Calculations on Cu2GeSe3 (Cmc21) with DFT-LDA (remark: doubtful: it includes the strain energy of another functional's geometry) yield an energy relative to the Imm2 structure of 16.03 meV/atom.

With DFT-LDA, we obtain for MgZn2O3 (Immm) (remark: doubtful: it includes the strain energy of another functional's geometry) an energy relative to the Imm2 structure of 19.13 meV/atom.